crystal; symmetry; case; theory; remark; result
amorphous InGaZnO4 of low density (5.24 g/cm³); -; "O atom (bonded to 2 In and 1 Ga; 2.02 Å from the defect) at an O vacancy (charge +2; the missing O was bonded to 1 In, 1 Ga and 1 Zn; nearest metals In at 2.2 Å, Zn at 2.2 Å, Ga at 2.8 Å, Zn at 3.1 Å and In at 3.5 Å)"; DFT-r2SCAN; "not checked against measurements; a learned potential made the glass; includes a lasting rearrangement of the glass; without the cell's charged background, about 0.2 eV higher per unit of positive charge; with the core hole its sign may differ"; "O 1s BE shift (initial state only) vs. mean O BE of the defect-free film 0.12 eV; O 1s binding energy shift in the initial-state approximation, relative to the same atom without the defect 0.20 eV"
α-quartz SiO2; P3221; Sn on Si's site next to a vacancy of O, charge +2, atom: O with 3 Si at 1.77 to 1.84 Å, 1.8 Å from the defect; r²SCAN ΔSCF; such values missed their lab check; core-hole screening component of the oxygen 1s XPS chemical shift vs. the defect-free crystal -0.43 eV